DFT results

formula  space group  case  functional  calculated Eg [eV]
La6SiC2I6  C2/m  on the lattice of Y6SiC2I6  HSE06+D3(BJ)  0.40
ZnAl4Sb4Te  R3m, No. 160  -  DFT-PBEsol  1.11
Ga4AlPN6  R3, No. 146  fixed Ga4AlBN6 cell  DD-RSH-CAM  2.77
VWAs2  Pmc21  -  PBEsol+DMFT  0.00
CsLiInBi  R3m, No. 160  -  DFT-HSE06  0.58
BaMg2Si2O7  C2/c, No. 15  ε_[100] = -1%, uniaxial  DFT-HSE06  6.51
La2Ni3ZnSb4  P-4m2, No. 115  +1% [110] uniaxial strain, lateral dimensions fixed  DFT-HSE06  0.00
NiZrGeAs  P4/nmm, No. 129  at 4 GPa  TASK  0.00